Simulation summary

## TiTaO4 [I41md], manganese incorporated on the titanium sublattice, 25% Mn doping
PBEsol results
total spin magnetic moment of the cell: 6.8 Bohr magnetons
largest single-site spin moment (m_max): 4.260 Bohr magnetons

## molybdenite (MoS2) [P63/mmc], neutral molybdenum antisite on the sulfur site, 24-atom supercell
vdW-DF-cx results
total spin magnetic moment of the cell: 2 Bohr magnetons
largest single-site spin moment (m_max): 1.742 Bohr magnetons

## GaAlAs2 [Pmc21], neutral aluminum vacancy, 32-atom supercell
LDA results
remark: doubtful
total spin magnetic moment of the cell: 0.007 Bohr magnetons
largest single-site spin moment (m_max): 0.000 Bohr magnetons

## coesite (SiO2) [C2/c], Al substituting for Si (site 1 of 2), 1 in 8
r2SCAN results
total spin magnetic moment of the cell: 1 Bohr magnetons
largest single-site spin moment (m_max): 0.194 Bohr magnetons

## spinel Co3O4, neutral nitrogen at an interstitial site, 28-atom supercell
PBE results
remark: doubtful: the moment doesn't fit the electron count, so bands are partly filled on this k-mesh
total spin magnetic moment of the cell: 0.855 Bohr magnetons
largest single-site spin moment (m_max): 2.339 Bohr magnetons

## B6N5P [Cm], C substituting for N (site 3 of 5), 1 in 15
PBE results
remark: doubtful
total spin magnetic moment of the cell: 0.247 Bohr magnetons
largest single-site spin moment (m_max): 0.027 Bohr magnetons

## rutile MgF2, neutral fluorine vacancy, 24-atom supercell
r2SCAN results
remark: doubtful
total spin magnetic moment of the cell: 1 Bohr magnetons
largest single-site spin moment (m_max): 0.038 Bohr magnetons

## TaNbO5 [Pm], nitrogen incorporated on the oxygen sublattice (site 3 of 5), 20% N doping
PBEsol results
remark: doubtful: the moment doesn't fit the electron count, so bands are partly filled on this k-mesh
total spin magnetic moment of the cell: 0.786 Bohr magnetons
largest single-site spin moment (m_max): 0.405 Bohr magnetons

## Na3LiAl4O8 [C2], neutral sodium vacancy (site 2 of 2), 32-atom supercell
PBE+D4 results
total spin magnetic moment of the cell: 1 Bohr magnetons
largest single-site spin moment (m_max): 0.122 Bohr magnetons

## In2AlP3 [P3m1], neutral In interstitial, 24-atom cell
LDA results
remark: doubtful
total spin magnetic moment of the cell: 0.000 Bohr magnetons
largest single-site spin moment (m_max): 0.000 Bohr magnetons

## beta-Si3N4 [P63/m], C substituting for N (site 1 of 2), 1 in 16
PBE+D3(BJ) results
total spin magnetic moment of the cell: 1 Bohr magnetons
largest single-site spin moment (m_max): 0.536 Bohr magnetons

## ScBi2AlO6 [R3], tin incorporated on the bismuth sublattice (site 1 of 2), 1 out of 6
r²SCAN+rVV10 results
remark: doubtful
total spin magnetic moment of the cell: 1 Bohr magnetons